According to one-shot HSE06 on r²SCAN+rVV10 orbitals and geometries, a free-standing (100) film of 6 cation layers cut from polar orthorhombic (Pca21) Hf0.5Zr0.5O2 (polar axis c, Hf and Zr in alternate planes, 1×2 cell, bare, doped with 2 In for Hf and 1 O vacancy per 51 Å² cell, dopants in the outermost cation layer at the face with the lower vacuum level before doping) (remark: the same calculation in r2SCAN+rVV10 missed its lab check; the doped film is only metastable; the doped film is only metastable with the dopants in the middle; includes a rearrangement of a face with the dopants in the middle) has a ΔE_seg(In) relative to the middle of the film, < 0 if favorable of -0.618 eV per In.

At the one-shot HSE06 on r²SCAN+rVV10 orbitals and geometries level, a wurtzite ZnO (0001) slab model (space group P63mc, 7 cation layers, no substrate) (2×2 cell, with 2 × (OH⁻ added on the positive face and H⁺ added on the negative face), doped with 1 In for Zn and 1 N for O per 36 Å² cell, dopants in the outermost cation layer at the polarization's negative face) (remark: the same calculation in r2SCAN+rVV10 missed its lab check) shows a ΔE_seg(In) relative to the middle of the film, < 0 if favorable of -1.184 eV per In.

According to r²SCAN+rVV10, a wurtzite GaN (0001) slab model (space group P63mc, 7 cation layers, no substrate) (2×2 cell of 35 Å², terminated by 3 OH⁻ (positive face) and 3 H⁺ (negative face), with 1 Ga replaced by In in the surface cation layer at the negative face) (remark: this method missed its lab check) has a ΔE_seg(In) relative to the middle of the film, < 0 if favorable of 0.019 eV per In.